With EAM (force field), we obtain for NiMoTi2 [P4/mmm] an arithmetic mean of the Voigt and Reuss shear moduli of 59.97 GPa, a Young's modulus (Voigt–Reuss–Hill average) of 157.4 GPa, an elastic tensor component C11 of 199.7 GPa, an elastic tensor component C12 of 112.6 GPa, an elastic tensor component C13 of 117.7 GPa and an elastic tensor component C33 of 165.0 GPa.
With EAM (force field), we obtain for Ni2TaTi3 [Fmm2] an arithmetic mean of the Voigt and Reuss shear moduli of 34.89 GPa, a Young's modulus (Voigt–Reuss–Hill average) of 96.61 GPa, a ν_VRH of 0.385, a longitudinal acoustic velocity (polycrystalline average) of 4.824 km/s, a polycrystalline transverse sound velocity of 2.090 km/s and a Debye temperature from elastic constants of 283.0 K.
Calculations on TiZrBa2S6 [Fm-3m] with DFT-PBEsol yield an arithmetic mean of the Voigt and Reuss shear moduli of 40.33 GPa, a Young's modulus (Voigt–Reuss–Hill average) of 103.5 GPa, an elastic tensor component C11 of 147.8 GPa, an elastic tensor component C12 of 45.81 GPa, an elastic tensor component C44 of 34.45 GPa and a ν_VRH of 0.284.
Calculations on AuGeAs [P3m1] with PET-OMAD-S (machine-learned potential) yield an arithmetic mean of the Voigt and Reuss shear moduli of 27.32 GPa, a Young's modulus (Voigt–Reuss–Hill average) of 74.90 GPa, an elastic tensor component C11 of 125.4 GPa, an elastic tensor component C12 of 68.69 GPa, an elastic tensor component C13 of 90.60 GPa and an elastic tensor component C33 of 123.6 GPa.
Calculations on alpha-quartz SiO2 [P3221] with DFT-r2SCAN yield an arithmetic mean of the Voigt and Reuss shear moduli of 44.36 GPa, a Young's modulus (Voigt–Reuss–Hill average) of 96.00 GPa, an elastic tensor component C11 of 86.16 GPa, an elastic tensor component C12 of 7.88 GPa and an elastic tensor component C13 of 12.95 GPa. When SiO2 (P3221) is measured, the shear modulus is 29.47 GPa (quartz, single crystal, effective shear modulus of the quartz crystal microbalance plate, not an isotropic average), the Young's modulus is 76 GPa (quartz, single crystal, whisker, along whisker axis), the C11 is 86.6 GPa (quartz, single crystal), the C12 is 7.09 GPa (α quartz, single crystal) and the C13 is 11.66 GPa (α-quartz, single crystal, 298 K, isothermal, constant electric field).
Calculations on HfTa2Nb2 [C2/m] with PET-OMAD-S (machine-learned potential) yield an arithmetic mean of the Voigt and Reuss shear moduli of 27.25 GPa, a Young's modulus (Voigt–Reuss–Hill average) of 76.89 GPa, a ν_VRH of 0.411, a longitudinal acoustic velocity (polycrystalline average) of 3.690 km/s, a polycrystalline transverse sound velocity of 1.436 km/s and a Debye temperature from elastic constants of 184.1 K.
With PET-OMat-S (machine-learned potential), we obtain for GaZnPd4P [P4/mmm] an arithmetic mean of the Voigt and Reuss shear moduli of 42.57 GPa, a Young's modulus (Voigt–Reuss–Hill average) of 116.1 GPa, an elastic tensor component C11 of 184.6 GPa, an elastic tensor component C12 of 123.8 GPa, an elastic tensor component C13 of 115.3 GPa and an elastic tensor component C33 of 204.2 GPa.
With vdW-DF3-opt2, we obtain for BaRbCO3F [P-6m2] (remark: doubtful: the cell is unstable against strain in DFT) an arithmetic mean of the Voigt and Reuss shear moduli of 14.09 GPa, a Young's modulus (Voigt–Reuss–Hill average) of 37.98 GPa, an elastic tensor component C11 of 66.85 GPa, an elastic tensor component C12 of 46.02 GPa, an elastic tensor component C13 of 15.40 GPa and an elastic tensor component C33 of 87.39 GPa.